Calculated properties

At the SCAN level, ZrFeCoIn [F-43m] (remark: doubtful: the average over energy may be far from the value at the Fermi level itself, and can even change the other way) shows a density of states N(E) averaged over approximately E_F ± 0.4 eV of 0.417 states/eV per atom.
At the r2SCAN+rVV10 level, a gallium-on-magnesium substitution in Mg2In3MnS8 [R-3m] (substituted fraction x = 1/4) shows a density of states N(E) averaged over approximately E_F ± 0.4 eV of 0.127 states/eV per atom, a spin polarisation of the electronic states near the Fermi level of 99.93 %, a net μ_spin per cell of 9 Bohr magnetons and a largest local spin magnetic moment μ_spin of 4.354 Bohr magnetons.
According to r2SCAN+SOC, a tantalum-on-niobium substitution in NbMo7 [P4/mmm] (substituted fraction x = 1/4) has a density of states N(E) averaged over approximately E_F ± 0.4 eV of 0.498 states/eV per atom.
At the r2SCAN+rVV10 level, a neutral manganese vacancy defect in ZrMnZn4 [F-43m] (24-atom simulation cell) shows a density of states N(E) averaged over approximately E_F ± 0.4 eV of 0.545 states/eV per atom, a spin polarisation of the electronic states near the Fermi level of -22.10 % and a largest local spin magnetic moment μ_spin of 3.631 Bohr magnetons.
At the DFT-r2SCAN level, HfMn4Al [F-43m] shows a density of states N(E) averaged over approximately E_F ± 0.4 eV of 1.028 states/eV per atom and a spin polarisation of the electronic states near the Fermi level of 26.67 %.
According to BEEF-vdW, neutral antisite calcium on the tantalum sublattice (site 2 of 2) in Ca3TaO6 [R-3] (40-atom simulation cell) has a density of states N(E) averaged over approximately E_F ± 0.4 eV of 1.056 states/eV per atom.
At the DFT (LDA) level, Zn substituting for Cu (next to 8 Cu) in Pd3Cu4 [R-3] (1 in 16) (remark: doubtful) shows a density of states N(E) averaged over approximately E_F ± 0.4 eV of 0.494 states/eV per atom.
At the DFT-r2SCAN level, a neutral nitrogen vacancy defect in Zr4C2NO [R-3m] (32-atom simulation cell) shows a density of states N(E) averaged over approximately E_F ± 0.4 eV of 0.278 states/eV per atom.
According to DFT-HSE06, neutral antisite platinum on the vanadium sublattice (site 1 of 4) in V15Pt [Pm-3m] (32-atom simulation cell) has a density of states N(E) averaged over approximately E_F ± 0.4 eV of 0.875 states/eV per atom.
According to BEEF-vdW, a neutral Se-on-In antisite (next to 1 Se and 5 Te) in In4Ga3Te6Se [P-1] (28-atom cell) has a density of states N(E) averaged over approximately E_F ± 0.4 eV of 0.408 states/eV per atom.
According to r2SCAN+rVV10+SOC, a neutral La vacancy in LiLaGe2 [Pnma] (32-atom cell) has a density of states N(E) averaged over approximately E_F ± 0.4 eV of 0.222 states/eV per atom.
According to r2SCAN+rVV10, Fe substituting for Cu (4-fold site) in SrCu7O12 [Im-3] (1 in 14) has a density of states N(E) averaged over approximately E_F ± 0.4 eV of 0.393 states/eV per atom, a spin polarisation of the electronic states near the Fermi level of -0.22 %, a net μ_spin per cell of 3.512 Bohr magnetons and a largest local spin magnetic moment μ_spin of 3.173 Bohr magnetons.
At the DFT-PBEsol level, a lead-on-gallium substitution (site 1 of 3) in FeGa [R-3m] (substituted fraction x = 1/13) shows a density of states N(E) averaged over approximately E_F ± 0.4 eV of 0.767 states/eV per atom, a spin polarisation of the electronic states near the Fermi level of -42.80 %, a net μ_spin per cell of 23.83 Bohr magnetons and a largest local spin magnetic moment μ_spin of 2.204 Bohr magnetons.
According to TM, a neutral Nb vacancy (site 3 of 3) in Nb3CN2 [P-6m2] (48-atom cell) has a density of states N(E) averaged over approximately E_F ± 0.4 eV of 0.368 states/eV per atom.
At the N12 level, Mg2HfIn [P4/mmm] shows a density of states N(E) averaged over approximately E_F ± 0.4 eV of 0.438 states/eV per atom.
According to DFT (LDA), a niobium-on-titanium substitution (15-fold site) in hexagonal Ti5Si3 (doped with 10% niobium) has a density of states N(E) averaged over approximately E_F ± 0.4 eV of 0.786 states/eV per atom.
At the GAM level, a neutral scandium vacancy defect (6-fold site) in Sc2CoSi2 [C2/m] (30-atom simulation cell) shows a density of states N(E) averaged over approximately E_F ± 0.4 eV of 0.656 states/eV per atom.
At the HISS level, an arsenic-on-aluminum substitution (next to 9 Al and 5 Ru) in Ru2Al3 [I4/mmm] (substituted fraction x = 1/27) shows a density of states N(E) averaged over approximately E_F ± 0.4 eV of 0.177 states/eV per atom.
At the DFT-r2SCAN level, a gallium-on-silicon substitution (next to 4 Pt, 3 Si and 3 Ti) in TiPtSi2 [Pmn2_1] (substituted fraction x = 1/16) shows a density of states N(E) averaged over approximately E_F ± 0.4 eV of 0.421 states/eV per atom.
According to DFT-PBEsol, a neutral arsenic interstitial in La6AsP2Se3 [C2/m] (36-atom simulation cell) has a density of states N(E) averaged over approximately E_F ± 0.4 eV of 0.384 states/eV per atom.
According to DFT-PBEsol, MgTi5Ni6 [C2/m] has a density of states N(E) averaged over approximately E_F ± 0.4 eV of 1.052 states/eV per atom.
According to r2SCAN+rVV10, a tungsten-on-zirconium substitution in Hf3Zr2CN4 [C2/m] (substituted fraction x = 1/6) has a density of states N(E) averaged over approximately E_F ± 0.4 eV of 0.299 states/eV per atom.
At the DFT-PBEsol level, magnesium on a lattice site in α-Sn [Fd-3m] (substituted fraction x = 1/32) (remark: doubtful) shows a density of states N(E) averaged over approximately E_F ± 0.4 eV of 0.268 states/eV per atom.
At the r2SCAN+D3(BJ)-ATM level, Zr3Ti3Ge2Si [P31m] shows a density of states N(E) averaged over approximately E_F ± 0.4 eV of 0.638 states/eV per atom.
At the DFT-HSE06 level, ZrV9Mo2Si4 [P1] (close pair) shows a density of states N(E) averaged over approximately E_F ± 0.4 eV of 0.749 states/eV per atom.
At the DFT-r2SCAN level, a palladium-on-platinum substitution in Ca3Pt2In3 [P31m] (substituted fraction x = 1/6) shows a density of states N(E) averaged over approximately E_F ± 0.4 eV of 0.514 states/eV per atom.
At the DFT (LDA) level, a magnesium-on-indium substitution (12-fold site) in NiIn4 [R-3m] (substituted fraction x = 1/28) (remark: doubtful: the cells may differ in a second way, such as a distortion that only some of them made, so their differences needn't come from the stated change) shows a density of states N(E) averaged over approximately E_F ± 0.4 eV of 0.454 states/eV per atom.
At the DFT-r2SCAN level, neutral antisite manganese on the palladium sublattice in MnPd2Ga [I4/mmm] (32-atom simulation cell) shows a density of states N(E) averaged over approximately E_F ± 0.4 eV of 0.393 states/eV per atom, a spin polarisation of the electronic states near the Fermi level of -17.33 %, a net μ_spin per cell of 37.87 Bohr magnetons and a largest local spin magnetic moment μ_spin of 4.126 Bohr magnetons.
At the DFT-r2SCAN level, a germanium-on-aluminum substitution in LaGa2Al2 [I4/mmm] (doped with 25% germanium) shows a density of states N(E) averaged over approximately E_F ± 0.4 eV of 0.426 states/eV per atom.
At the DFT-r2SCAN level, V3Cr3Pd2 [R32] (remark: doubtful) shows a density of states N(E) averaged over approximately E_F ± 0.4 eV of 0.830 states/eV per atom, a spin polarisation of the electronic states near the Fermi level of -9.10 %, an arithmetic mean of the Voigt and Reuss shear moduli of 84.85 GPa, a Hill-averaged Young's modulus of 210.0 GPa, a largest normal-mode wavenumber at the simulation cell's Brillouin-zone center of 271.3 1/cm and a largest local spin magnetic moment μ_spin of 2.569 Bohr magnetons.
At the HISS level, the neutral oxygen interstitial in RuRh4 [C2/m] (30-atom simulation cell) shows a density of states N(E) averaged over approximately E_F ± 0.4 eV of 0.745 states/eV per atom.
At the rev-vdW-DF2 level, Mo3Ga2B2 [Immm] shows a density of states N(E) averaged over approximately E_F ± 0.4 eV of 0.689 states/eV per atom.